PBEsol ΔSCF on r2SCAN+rVV10 geometries gives a Sn atom (bonded to 4 N) of intact adsorbed Sn(NMe2)4 on Si(100)-(2×1):F with F–Si–Si–F dimers (0.85 nm⁻² coverage) (remark: not checked against measurements; at best metastable, as a reacted form is lower; less sure, as electrons probably drifted into a level that the hole pulls down) a Sn 3d5/2 core-level shift vs. Sn bonded to 4 N in gas-phase tetrakis(dimethylamido)tin of 1.26 eV.